First-principles data

Pu2ZnPd3 (space group R-3m, No. 166) | DFT-LDA (remark: doubtful: it includes the strain energy of another functional's geometry) | formation energy referenced to the Fd-3m phases of PuZn2 and PuPd2 -97.37 meV atom⁻¹